Relaxed structures from a DFT study of SiH3SiH2SiH2 adsorbed on Co/Si-terminated CoSi(100) precovered with 3.2 Me-amd per nm²

They can include metastable forms and reference structures, such as a clean host or a free molecule. Learned potentials proposed many of the starting structures, and made any amorphous part.

A slab (C20Co64H52N10Si67), relaxed in rev-vdW-DF2 with the first 64 atoms held:
213
Lattice="12.4992 0 0 0 12.4992 0 0 0 27.5" pbc="T T F"
Co 0 2.219 6
Co 6.25 2.219 6
Co 3.125 5.344 6
Co 9.374 5.344 6
Co 0 8.469 6
Co 6.25 8.469 6
Co 3.125 11.594 6
Co 9.374 11.594 6
Si 0.983 0 6.055
Si 7.232 0 6.055
Si 4.107 3.125 6.055
Si 10.357 3.125 6.055
Si 0.983 6.25 6.055
Si 7.232 6.25 6.055
Si 4.107 9.374 6.055
Si 10.357 9.374 6.055
Si 4.687 0.58 6.874
Si 10.937 0.58 6.874
Co 2.468 1.562 6.929
Co 8.718 1.562 6.929
Si 1.562 3.704 6.874
Si 7.812 3.704 6.874
Co 5.593 4.687 6.929
Co 11.842 4.687 6.929
Si 4.687 6.829 6.874
Si 10.937 6.829 6.874
Co 2.468 7.812 6.929
Co 8.718 7.812 6.929
Si 1.562 9.954 6.874
Si 7.812 9.954 6.874
Co 5.593 10.937 6.929
Co 11.842 10.937 6.929
Co 4.687 2.468 8.21
Co 10.937 2.468 8.21
Co 1.562 5.593 8.21
Co 7.812 5.593 8.21
Co 4.687 8.718 8.21
Co 10.937 8.718 8.21
Co 1.562 11.842 8.21
Co 7.812 11.842 8.21
Si 0.58 1.562 8.264
Si 6.829 1.562 8.264
Si 3.704 4.687 8.264
Si 9.954 4.687 8.264
Si 0.58 7.812 8.264
Si 6.829 7.812 8.264
Si 3.704 10.937 8.264
Si 9.954 10.937 8.264
Co 5.344 0 9.138
Co 11.594 0 9.138
Si 3.125 0.983 9.084
Si 9.374 0.983 9.084
Co 2.219 3.125 9.138
Co 8.469 3.125 9.138
Si 0 4.107 9.084
Si 6.25 4.107 9.084
Co 5.344 6.25 9.138
Co 11.594 6.25 9.138
Si 3.125 7.232 9.084
Si 9.374 7.232 9.084
Co 2.219 9.374 9.138
Co 8.469 9.374 9.138
Si 0 10.357 9.084
Si 6.25 10.357 9.084
Co 0.019 2.223 10.416
Co 6.271 2.216 10.414
Co 9.394 5.349 10.423
Co 3.147 5.356 10.419
Co 0.013 8.476 10.429
Co 6.262 8.479 10.419
Co 3.135 11.591 10.421
Co 9.39 11.604 10.418
Si 4.111 3.102 10.477
Si 10.36 3.116 10.48
Si 7.243 6.249 10.486
Si 0.987 6.258 10.479
Si 4.1 9.376 10.5
Si 10.36 9.371 10.502
Si 0.983 12.479 10.498
Si 7.232 12.495 10.495
Si 4.694 0.55 11.316
Si 10.952 0.566 11.315
Co 2.484 1.523 11.343
Co 8.732 1.543 11.344
Si 1.607 3.676 11.297
Si 7.844 3.691 11.318
Co 5.611 4.648 11.274
Co 11.84 4.681 11.308
Si 4.713 6.813 11.289
Si 10.955 6.804 11.341
Co 8.742 7.768 11.327
Si 1.564 9.907 11.348
Si 7.812 9.937 11.287
Co 2.473 7.778 11.384
Co 5.596 10.913 11.358
Co 11.848 10.921 11.357
Co 4.724 2.465 12.581
Co 10.966 2.476 12.586
Co 1.602 5.578 12.558
Co 7.873 5.622 12.596
Co 4.713 8.699 12.584
Co 10.972 8.703 12.607
Co 1.587 11.787 12.593
Co 7.851 11.826 12.585
Si 0.62 1.521 12.782
Si 6.854 1.53 12.777
Si 3.728 4.651 12.787
Si 9.95 4.65 12.805
Si 0.547 7.752 12.836
Si 6.849 7.826 12.832
Si 9.994 10.949 12.834
Si 3.708 10.897 12.854
Co 8.481 9.337 13.333
Si 0.118 3.984 13.359
Si 6.328 4.049 13.395
Co 5.398 6.157 13.374
Co 2.257 3.015 13.489
Co 8.465 3.023 13.518
Si 3.303 7.073 13.524
Co 2.188 9.245 13.543
Co 5.386 12.433 13.453
Co 11.646 12.462 13.463
Si 3.173 0.867 13.601
Si 9.442 0.902 13.604
Co 11.598 6.033 13.588
Si 9.515 7.207 13.615
Si 6.323 10.305 13.608
Si 0.02 10.316 13.678
H 2.048 9.44 15.132
N 5.646 0.047 15.378
N 11.892 0.164 15.386
N 2.758 0.727 15.422
N 9.042 0.705 15.413
H 11.277 2.156 15.379
N 2.566 3.015 15.416
Si 2.247 7.808 15.433
H 5.694 8.193 15.442
H 7.946 8.588 15.414
N 5.928 10.268 15.422
H 9.594 11.19 15.393
H 4.888 1.989 15.529
N 8.556 2.957 15.459
H 2.553 5.104 15.507
N 11.335 5.853 15.524
N 9.419 7.131 15.457
N 12.103 10.379 15.499
H 3.325 11.224 15.45
H 8.206 5.007 15.599
H 0.934 7.138 15.629
H 11.726 8.352 15.605
H 6.616 1.871 15.689
H 0.538 4.655 15.738
C 5.682 1.374 15.968
C 11.875 1.481 16.006
C 8.728 1.814 16.113
H 0.384 1.915 16.056
C 2.65 1.882 16.107
C 2.941 4.253 16.081
H 4.044 4.363 16.092
C 5.568 9.051 16.117
C 5.804 11.451 16.09
C 12.065 11.586 16.121
C 2.795 11.938 16.093
C 9.092 11.903 16.061
C 8.117 4.114 16.226
C 10.332 6.432 16.163
C 8.421 7.919 16.154
H 1.789 11.53 16.242
H 8.082 11.511 16.242
C 11.844 9.196 16.291
C 12.209 5.016 16.35
H 4.501 9.085 16.393
H 7.047 4.024 16.511
H 7.633 7.287 16.599
H 11.666 4.135 16.739
H 8.859 8.559 16.94
H 10.91 9.307 16.87
H 11.439 1.473 17.019
H 6.159 8.882 17.034
H 0.159 8.953 17.002
H 9.644 11.929 17.01
H 5.583 1.384 17.064
H 2.575 4.332 17.119
H 8.702 4.259 17.148
H 5.561 6.116 17.096
H 3.314 11.98 17.059
H 0.14 5.57 17.204
C 8.56 1.746 17.613
C 2.647 1.894 17.617
C 5.839 11.391 17.599
C 12.222 11.61 17.627
C 10.218 6.372 17.668
Si 2.888 7.831 17.722
H 7.731 2.382 17.946
H 0.463 10.864 17.948
H 6.756 10.889 17.947
H 0.05 0.092 17.985
H 8.366 0.726 17.958
H 2.359 0.922 18.031
H 3.642 2.152 18.016
H 1.941 2.646 17.995
H 10.476 5.375 18.045
H 9.209 6.616 18.015
H 4.993 10.797 17.977
H 9.473 2.105 18.119
H 10.924 7.083 18.132
H 11.277 11.36 18.138
H 5.794 12.378 18.068
Si 4.773 6.525 18.302
H 3.095 9.19 18.344
H 1.732 7.235 18.485
H 4.365 5.27 19.013
H 5.708 7.264 19.214
